DFT-PBEsol run on hexagonal CeNiTl in P-62m, no. 189 finished: energy of formation = -0.29 eV per atom
DFT-r2SCAN run on tetragonal tetrapalladium sulfide in P-421c, no. 114 finished: energy of formation = -0.22 eV per atom [lab value: formation enthalpy = -16.5 kcal/mol (298 K)]
DFT-r2SCAN run on rhombohedral Y8C3N in R-3m, no. 166 finished: energy of formation = -0.63 eV per atom
r²SCAN+rVV10 run on orthorhombic CsCuZrS3 in Cmcm, no. 63 finished: energy of formation = -1.52 eV per atom
DFT-r2SCAN run on Ba2NiRuO6 in P63/mmc finished: energy of formation = -1.98 eV per atom
r²SCAN+U run on trigonal Bi2NiO6 in P-31m, no. 162 finished: energy of formation = -0.93 eV per atom
DFT-r2SCAN run on tetragonal Li2IrIn8 in P4/mmm, no. 123 finished: energy of formation = -0.24 eV per atom
DFT-r2SCAN run on rhombohedral Ge3Te4 in R-3m, no. 166 finished: energy of formation = -0.01 eV per atom
DFT-r2SCAN run on CuAu-ordered copper aluminum disulfide finished: energy of formation = -0.97 eV per atom
DFT-HSE06 run on half-Heusler TiPtSn finished: energy of formation = -0.97 eV per atom
r²SCAN+rVV10 run on ZnPo in F-43m finished: energy of formation = -0.27 eV per atom
DFT-r2SCAN run on orthorhombic Cu2InS3 in Fdd2, no. 43 finished: energy of formation = -0.54 eV per atom
DFT-HSE06 run on Ag2SiO3 in P212121 finished: energy of formation = -1.48 eV per atom
DFT-r2SCAN run on orthorhombic Sc2HfSe4 in Cmmm, no. 65 finished: energy of formation = -1.77 eV per atom
DFT-r2SCAN run on Gd2S3-type yttrium oxide in Pnma, no. 62 finished: energy of formation = -3.77 eV per atom [lab value: Y2O3 (Ia-3): formation enthalpy = -1907 kJ/mol, or -3.953 eV/atom (298 K)]
r²SCAN+U run on triclinic TlCu5V3O13 in P-1, no. 2 finished: energy of formation = -1.57 eV per atom
DFT-r2SCAN run on trigonal Dy3P2Se in P-3m1, no. 164 finished: energy of formation = -2.02 eV per atom
r²SCAN+rVV10 run on monoclinic SnO(SO4) in C2/c, no. 15 finished: energy of formation = -1.56 eV per atom
DFT-r2SCAN run on monoclinic Ag2B2TeS3 in C2, no. 5 finished: energy of formation = -0.20 eV per atom
DFT-r2SCAN run on scheelite-type silver pertechnetate finished: energy of formation = -1.23 eV per atom
DFT-HSE06 run on Tl6ZnCl8 in Fm-3m finished: energy of formation = -1.10 eV per atom
r²SCAN+U run on double perovskite Dy2NiMnO6 finished: energy of formation = -2.90 eV per atom
DFT-r2SCAN run on Zr4CuAl in I422 finished: energy of formation = -0.24 eV per atom
DFT-HSE06 run on orthorhombic Sr2Ti3O8 in Cmm2, no. 35 finished: energy of formation = -3.23 eV per atom
r²SCAN+rVV10 run on rock-salt yttrium monotelluride in Fm-3m, no. 225, no spin finished: energy of formation = -1.53 eV per atom
DFT-r2SCAN run on monoclinic Y2CuAu in P21/m, no. 11 finished: energy of formation = -0.60 eV per atom
DFT-r2SCAN run on trigonal Co4H in P-3m1, no. 164 finished: energy of formation = 0.05 eV per atom
DFT-r2SCAN run on scheelite-type scandium vanadate finished: energy of formation = -3.11 eV per atom
DFT-r2SCAN run on Pd3Te in I-4 finished: energy of formation = -0.24 eV per atom
DFT-HSE06 run on tetragonal lanthanum vanadate finished: energy of formation = -3.16 eV per atom
DFT-r2SCAN run on rhombohedral Pt3Cd2In2 in R-3m, no. 166 finished: energy of formation = -0.49 eV per atom
DFT-r2SCAN run on Sc2Sn2O7 in Pmmn finished: energy of formation = -2.63 eV per atom